Computed values

formula; space group; method; remark; E_form [eV/atom]
hafnium tantalum phosphide (HfTa₃P₂); I4mm, no. 107; r2SCAN+SOC; -; -0.7
Pb₄SnS₄Se; R3m, no. 160; HSE06; -; -0.5
Si₄CGe₃; P4̄m2, no. 115; PET-OMat-S (machine-learned potential); -; 0.2
intermetallic Ti₄TaWAl₆; C2/m, no. 12; r²SCAN; -; -0.4
barium zinc silver silicide (BaZn₂AgSi); I4mm, no. 107; r²SCAN; -; -0.3
Sn₂GePb₉; P3m1, no. 156; LDA; -; 0.2
Ca₂ICl₃; Cm, no. 8; rVV10; -; -2.5
TiPtCuZn; I-4m2; r2SCAN+rVV10; doubtful: it includes the strain energy of another functional's geometry; -0.6